Task: estimate the ωB97X-D3(BJ) result for the protolytic elimination of HI from Ti(CH₃O)I₃ + CH₃OH to form Ti(CH₃O)₂I₂ in the gas phase.
Answer: Ti-I distance (reacting bond in the first reactant) 2.52 Å, Ti-I Mayer bond order (reacting bond in the first reactant) 1.20, Hirshfeld charge on the Ti in the first reactant 0.31 e, H-O distance (reacting bond in the second reactant) 0.96 Å and H-O Mayer bond order (reacting bond in the second reactant) 0.98

Task: estimate the r²SCAN with semicore states result for a Zn atom (bonded to 4 O at 1.93 to 2.14 Å) in amorphous In-Zn oxide (In:Zn = 1:5) (defect-free, quenched sample 5) (remark: such values missed their lab check; a learned potential made the glass).
Answer: quadrupole coupling C_Q of ⁶⁷Zn 31.8 MHz

Q: What does r²SCAN on HSE06 geometries give for titanium at the hafnium position next to an oxygen vacancy defect in hafnon (HfSiO₄) (charge +1, spin 1/2, about Cs symmetry, nucleus: Si with 4 O at 1.63 to 1.65 Å, 3.56 Å from the atom with the most spin)?
A: The net spin on the atom (in its Voronoi cell) is 0.003 electrons.

Q: What does r2SCAN give for an O atom (bonded to 2 In and 1 Ga; 2.88 Å from the defect) at an O vacancy holding one H (charge +1; as H on metal; the missing O was bonded to 3 In; nearest metals In at 2.0 Å, In at 2.1 Å, In at 2.3 Å, Zn at 2.8 Å and Ga at 3.3 Å) in amorphous In-Ga-Zn oxide (In:Ga:Zn = 3:1:1) (remark: not checked against measurements; a learned potential made the glass; includes a lasting rearrangement of the glass; without the cell's charged background, about 0.2 eV higher per unit of positive charge; with the core hole its sign may differ)?
A: The initial-state O 1s binding-energy shift (relative to its element's mean in the defect-free film) is 0.13 eV and the initial-state O 1s binding-energy shift (relative to the same atom without the defect) is -0.06 eV.